DFT results

[rev-vdW-DF2] cyclic CH(O)CHCH2CH2CHCH adsorbed on the Rh(211) surface: Bader net charge Q_ads = -0.51 e, adsorbate-induced work function change, one adsorbate per 1.07 nm² = -0.54 eV, maximum harmonic vibrational wavenumber of the adsorbate = 3033 cm-1
[rev-vdW-DF2] CH3CNCH3 adsorbed on Co/Si-terminated CoSi2(110): Bader net charge Q_ads = -0.94 e, adsorbate-induced work function change, one adsorbate per 1.21 nm² = -0.88 eV, maximum harmonic vibrational wavenumber of the adsorbate = 3041 cm-1
[r2SCAN+rVV10] GaCl3 on Si(100)-(2×1) bearing an OH–H pair on every dimer in the same-side (non-alternating) arrangement along the row, coverage 0.85 per nm², intact (remark: some Bader basins are ill defined): sum of the net atomic Bader charges over the adsorbate = -0.09 e
[rev-vdW-DF2] CCHC(C)O adsorbed on the Ru(10-11) surface: Bader net charge Q_ads = -1.27 e, adsorbate-induced work function change, one adsorbate per 0.93 nm² = 0.53 eV, maximum harmonic vibrational wavenumber of the adsorbate = 3039 cm-1